Calculated properties

Formula & Case & Theory & Remark & Mean length of the stretching bonds [Å] \\
\hline
adsorbate-free Si(001)-(2x1) & band of the Ge-H stretch of GeH bonded to three Si (one mode per cell) at the reacting site after the step PH3(g) → PH2* + H* (at the two atoms of one dimer (bare Si and bare Ge)), A_cell = 2.4 nm² & rev-vdW-DF2 & the product may have lower forms & 1.553 \\
(101)-oriented alpha-cristobalite SiO₂ with 4.9 Q3 Si-OH surface sites per nm² & band of the O-H stretch of OH bonded to Hf (the 3rd highest in wavenumber of 3 such; one mode per cell) at the reacting site before the step Hf-O-H* + ZrCl4 → Hf-O-ZrCl3* + HCl (earlier: HfCl4 binds at O-H and loses Cl as HCl, then H2O replaces the grafted group's Cl with OH, releasing HCl (three times)), A_cell = 1.6 nm² & DFT-PBEsol & - & 0.973 \\